* Ge(001)-(2×1) with no spectator adsorbates around the reaction site, reaction Cl* + H* → HCl(g) (recombinative desorption) at the two atoms of one dimer (Ge-Cl and Si-H), A = 2.56 nm² per surface cell: transition-state theory on r²SCAN+rVV10 (remark: this method missed its lab check on barriers; the products lie above the transition state; the saddle may be that of another motion) log k (base 10, s⁻¹), 300 °C -4.1, log k (base 10, s⁻¹), 400 °C -1.3, log k (base 10, s⁻¹), 500 °C 0.8
* the reaction CH2* → CH* + H* on Si-terminated tetragonal MoSi2(112): optB88-vdW//rev-vdW-DF2 (remark: not checked against measurements; the surface itself rearranges) reaction energy relative to isolated adsorbed species, without coadsorbate interactions -0.34 eV
* RhI3* on the Si-terminated RhSi(011) surface (MnP structure type, axes b < a < c): detailed balance with unit sticking on r²SCAN+rVV10//rev-vdW-DF2 (remark: the same calculation in rev-vdW-DF2 missed its lab check on binding energies) lg(k_des/s⁻¹) at T = 200 °C -39.0, lg(k_des/s⁻¹) at T = 300 °C -29.1, lg(k_des/s⁻¹) at T = 400 °C -22.1
* the gas-phase dissociative ionization e⁻ + VCl3(NHMe) → VCl2(NHMe) + Cl⁺ + 2 e⁻: PBE0-D3(BJ)//ωB97X-D3(BJ) (remark: not checked against measurements) 0 K thermochemical threshold energy 16.38 eV
* the gas-phase dissociation EtC≡CEt → CH3CH2CCCH2CH2 + H, parent molecule: 3-hexyne: CCSD(T)//ωB97X-D3(BJ) (remark: not checked against measurements) bond dissociation energy (BDE) at 0 K 4.33 eV
* gas-phase dissociative ionization e⁻ + GeMe(OH)2 → GeMe(OH)⁺ + OH + 2 e⁻: PBE0-D3(BJ)//ωB97X-D3(BJ) (remark: not checked against measurements) 0 K thermochemical threshold energy 11.08 eV
* elemental silicon (Si) (Fd-3m, no. 227), substitutional Fe on the Si site at the interstitial-type Frank partial dislocation, Burgers vector 1/3⟨111⟩, line along ⟨110⟩, fault plane (111), core structure: 5/7 ring, with every atom fourfold, one defect per 15.4 Å of line: DFT (r2SCAN) d_NN(Fe) at the dislocation core, q = 0 2.23 angstrom, Löwdin atomic charge of Fe at the dislocation core (defect charge state 0) 0.58 e, local magnetic moment of Fe at the dislocation core, charge state 0 (Hirshfeld partitioning) 1.69 μ_B, lowest-energy site to core center distance (q = 0) 1.1 angstrom, excess Voronoi volume of its most stable site in the clean dislocation core, for charge state 0 -2.9 %
* bare Mo(110), C atom (bonded to 2 H and C, and to 2 Mo of the surface) of intact adsorbed C2H4, coverage 0.89 per nm²: r²SCAN ΔSCF on r²SCAN+rVV10 geometries (remark: at best metastable, as a reacted form is lower) C 1s binding energy (referenced to the Fermi level, calibrated to one measured line) 283.95 eV
* A15 V3As (Pm-3n), r2SCAN structure: LAK ballistic-limit conductance per cross-sectional area, current crossing the (001) plane 0.287 ×10¹⁵ S/m², ballistic-limit conductance per cross-sectional area, current crossing the (110) plane 0.297 ×10¹⁵ S/m², ballistic-limit conductance per cross-sectional area, current crossing the (111) plane 0.303 ×10¹⁵ S/m²
* 4H-carborundum (P63mc, no. 186), F_C center, ground-state structure at each charge state q: DD-r²SCAN (remark: not checked against measurements) (+/0) donor level above the valence band 3.01 eV, pressure coefficient of the (+1/0) transition level relative to the valence band maximum 11 meV/GPa, pressure coefficient of the depth of the (+1/0) charge transition level below the conduction band edge -8 meV/GPa
* AlCl2* dissociation to AlCl* + Cl* at the (111) surface of nickel: RPBE//rev-vdW-DF2 (remark: this method puts whole depositions too far uphill) reaction energy relative to isolated adsorbed species, without coadsorbate interactions -0.11 eV
* amorphous In-Ga-O with In:Ga = 3:1, O atom (bonded to 3 In; 2.65 Å from the defect) at interstitial H (charge -1; as a hydroxyl; nearest metals In at 2.6 Å, In at 2.6 Å, In at 3.2 Å, Ga at 3.2 Å and In at 3.3 Å): DFT (r2SCAN) (remark: not checked against measurements; a learned potential made the glass; it may ionize in a larger cell; metals trap two of the electrons, and in HSE06 such forms are almost never as stable as charge +1; without the cell's charged background, about 0.2 eV higher per unit of positive charge; with the core hole its sign may differ) O 1s binding energy shift without final-state effects, relative to the O average in the defect-free film -0.16 eV, initial-state O 1s core-level shift (CLS) from the same atom's binding energy in the pristine structure -0.12 eV
* nitrogen diffusion from below toward the Ru(0001) surface, N coverage 10.5 nm⁻² (6 per cell), least strongly bound atom, lowest-energy site at depth 2.15–4.3 Å → lowest-energy subsurface site at depth ≤ 2.15 Å, others stay on the surface: BEEF-vdW + harmonic transition-state theory on rescaled rev-vdW-DF2 geometries and vibrations (remark: not checked against measurements) decimal logarithm of the rate constant k in reciprocal seconds at 200 °C 1.8, decimal logarithm of the rate constant k in reciprocal seconds at 300 °C 3.7, decimal logarithm of the rate constant k in reciprocal seconds at 400 °C 5.1
* the gas-phase dissociative ionization e⁻ + GeMe2I2 → GeMeI2 + CH3⁺ + 2 e⁻: r²SCAN-D4//ωB97X-D3(BJ) (remark: not checked against measurements) 0 K thermochemical threshold energy 13.03 eV
* pseudomorphic Pt on V(100): RPBE (remark: the same calculation in r2SCAN+rVV10 missed its lab check on wetting; the slab's magnetism may be an artefact) ΔE per atom for adding monolayer 1 from unstrained bulk metal (< 0 for wetting) -1.50 eV, ΔE_f (ML 2) per atom vs. unstrained bulk metal 0.24 eV, ΔE_f (ML 3) per atom vs. unstrained bulk metal 0.18 eV, areal energy cost of depositing the first monolayer from the bulk metal (negative if favorable) -2.63 J m-2, cohesive energy per atom of the first monolayer on the substrate, including film–substrate bonding, vs. free atoms (positive = bound) 6.33 eV, energy per atom to bury the first monolayer beneath the top substrate layer 0.67 eV
* clean Pt(111), reaction Hacac → C5H7O2* + H* (by C-H scission, with further changes of bonds; Hacac = acetylacetone (enol)), 1.07 nm² surface unit cell, gas-phase pressure of 10 Pa: transition-state theory on rev-vdW-DF2//r²SCAN+rVV10 (remark: this method missed its lab check on sticking probabilities; assumes that the H is carried off; its electronic state is in doubt; other bonds change too; with estimated vibrations) base-10 logarithm of the per-site net rate in s⁻¹ at 150 °C, assuming no competing reactions 3.3, base-10 logarithm of the per-site net rate in s⁻¹ at 250 °C, assuming no competing reactions 2.4, base-10 logarithm of the per-site net rate in s⁻¹ at 350 °C, assuming no competing reactions 1.8, base-10 logarithm of the per-site net rate in s⁻¹ at 450 °C, assuming no competing reactions 1.4
* wurtzite-type AlN with calcium substituted on 8.33% and silicon on 8.33% of the cation sites, (0001) film, -2% epitaxial strain, one Al40Ca4Si4N48 SQS supercell, single-domain state: DFT (r2SCAN) (remark: the same calculation in r2SCAN+rVV10 missed its lab check) clamped-film piezoelectric coefficient d33,f along the film normal 2.84 pm/V
* oxygen at the coincidence-lattice interface of iridium (111) with the (0001) face of β-phase Si3N4, solute coverage 1 atom per 1.60 nm², 25:3 coincidence cell, 30° rotation, Si3N4 strained 3.2% and 3.2%: DFT (r2SCAN) (remark: this method missed its lab check; an idealized interface, with no sites tried inside the Si3N4) Rice-Wang strengthening energy per solute atom (positive = strengthening, negative = embrittling), solute remaining on the Ir surface 0.19 eV, W_sep(segregated) − W_sep(clean), solute on the Ir free surface 0.02 J m-2
* amorphous Ga-Zn-O with Ga:Zn = 1:1, Zn atom (with a share of the trapped electrons; neighbours O at 1.99 and 2.01 Å; nearest metal Ga at 2.41 Å; 2.21 Å from the defect) at an O vacancy holding one H (charge -1; as H on metal; the missing O was bonded to 2 Ga and 2 Zn; nearest metals Zn at 1.9 Å, Ga at 2.1 Å, Ga at 2.1 Å, Zn at 2.2 Å and Zn at 3.2 Å): DFT (r2SCAN) (remark: such values missed their lab check; a learned potential made the glass; metals trap two of the electrons, and in HSE06 such forms are almost never as stable as charge +1) ⁶⁷Zn NMR quadrupolar coupling parameter C_Q 46.0 MHz, electric field gradient asymmetry parameter 0.46
* ZB gallium monoarsenide, C_i center, charge 0, spin 1, about Cs symmetry, nucleus: Ga with 1 C at 1.97 Å and 3 As at 2.43 to 2.54 Å, 1.97 Å from the atom with the most spin, the lower in isotropic coupling's size of 2 such: hybrid DFT (HSE06) local spin population from Voronoi analysis 0.021 electrons, s-orbital spin population in the atom's PAW sphere 0.009 electrons, p-projected spin magnetization within the atom's PAW sphere 0.002 electrons, d contribution to the site's PAW-sphere spin magnetisation 0.029 electrons
* 2H-moly disulfide (P63/mmc, no. 194), C_S center: G₀W₀@r²SCAN + r²SCAN+rVV10 relaxation energies (remark: not converged with the cell's size; not checked against measurements) acceptor ionization energy (0/−) 0.71 eV
* amorphous In-Ga-Zn oxide (In:Ga:Zn = 2:1:2), O atom (bonded to 1 In and 2 Zn at 1.89 to 2.08 Å), defect-free, quenched sample 1: r²SCAN with semicore states (remark: such values missed their lab check; a learned potential made the glass) NQCC C_Q for ¹⁷O 4.54 MHz
* TaF5(ad) + Al(CH3CH(CH2)CH3)2(ad) → TaF4(ad) + Al(CH3CH(CH2)CH3)2F(ad) on Al3Ta(110) (Al-terminated): optB88-vdW//rev-vdW-DF2 (remark: this method puts whole depositions too far uphill) reaction energy relative to isolated adsorbed species, without coadsorbate interactions -0.78 eV
* amorphous InGaZnO4 of low density (5.53 g/cm³), O atom (bonded to 2 In and 2 Zn; 3.02 Å from the defect) at an O vacancy holding one H (charge +1; as H on metal; the missing O was bonded to 1 In and 2 Ga; nearest metals Ga at 1.7 Å, In at 2.2 Å, Ga at 2.5 Å, Zn at 3.0 Å and Ga at 3.5 Å): DFT (r2SCAN) (remark: not checked against measurements; a learned potential made the glass; without the cell's charged background, about 0.2 eV higher per unit of positive charge; with the core hole its sign may differ) O 1s binding energy shift without final-state effects, relative to the O average in the defect-free film -0.38 eV, initial-state O 1s core-level shift (CLS) from the same atom's binding energy in the pristine structure 0.08 eV